First-principles data

Task: estimate the r2SCAN result for TiZr2HfO8 (I4/mmm).
Answer: median energy of the optical transitions 7.713 eV

Q: What does PBEsol give for Hf2AgCuK2S6 (Amm2)?
A: The median energy of the optical transitions is 4.631 eV.

Q: What does r2SCAN give for GaScRbF7 (Immm)?
A: The median energy of the optical transitions is 14.06 eV and the energy relative to the Amm2 order is -13.27 meV/atom.

Task: estimate the r2SCAN+rVV10 result for rhombohedral S.
Answer: median energy of the optical transitions 5.910 eV

Q: What does LDA give for Cu2ZnSiSe4 (Pmn21) (at 2 GPa)?
A: The median energy of the optical transitions is 4.271 eV.

Task: estimate the r2SCAN result for PbTiAs2O8 (C2/m) (on the lattice of BaTiAs2O8).
Answer: median energy of the optical transitions 6.953 eV

Q: What does rSCAN give for beta-GaAgO2?
A: The median energy of the optical transitions is 6.719 eV.

Q: What does r2SCAN give for MgGeP2 (I-42d)?
A: The median energy of the optical transitions is 4.699 eV.

Q: What does evGW0@r2SCAN give for Na3LaAs2 (P-3m1) (remark: doubtful: the result may have an error that comes from the set-up or the analysis)?
A: The median energy of the optical transitions is 4.361 eV.

Q: What does r2SCAN give for 4H-Ge?
A: The median energy of the optical transitions is 3.453 eV.

Task: estimate the mTASK result for Bi2Ge2Se7 (C2/m).
Answer: median energy of the optical transitions 3.088 eV

Task: estimate the HLE17 result for In4S2Se3Te (Pm) (external pressure of 4.5 GPa).
Answer: median energy of the optical transitions 4.116 eV

Q: What does HSE06+BSE give for SnCaN2 (P4/nmm) (in the unit cell of CaZrN2)?
A: The median energy of the optical transitions is 5.333 eV.

Task: estimate the LAK result for SiSe2 (Ibam) (at 6 GPa).
Answer: median energy of the optical transitions 6.575 eV

Q: What does PBEsol give for Ta2O5 (C2/m) (external pressure of 12 GPa)?
A: The median energy of the optical transitions is 6.696 eV.

Q: What does r2SCAN+rVV10 give for ZnGeP2 (Fdd2)?
A: The median energy of the optical transitions is 4.444 eV.

Q: What does r2SCAN+D3(BJ) give for SeOCl2 (P2_1/m) (external pressure of 0.5 GPa)?
A: The median energy of the optical transitions is 6.207 eV.

Q: What does PBEsol give for RbIF6 (R-3m)?
A: The median energy of the optical transitions is 7.803 eV.

Task: estimate the PBEsol result for TlLi2Cl5 (I4mm).
Answer: median energy of the optical transitions 8.024 eV

Task: estimate the LDA result for 4H-SnS2 (uniaxial [11-20] strain of +2%, laterally clamped).
Answer: median energy of the optical transitions 5.019 eV

Task: estimate the mBJ result for AlAgGeS4 (P1).
Answer: median energy of the optical transitions 6.634 eV

Q: What does PBEsol give for In2CuNaSe4 (C2)?
A: The median energy of the optical transitions is 3.337 eV and the energy relative to the I-42m order is -4.705 meV/atom.

Task: estimate the G0W0+BSE result for Mg2SeS (Pmc2_1).
Answer: median energy of the optical transitions 6.208 eV

Task: estimate the PBEsol result for trirutile Ta2ZnO6 (+1.5% (100) biaxial strain).
Answer: median energy of the optical transitions 6.165 eV, energy relative to the unstrained cell 4.145 meV/atom and mean in-plane stress, positive in tension 4.077 GPa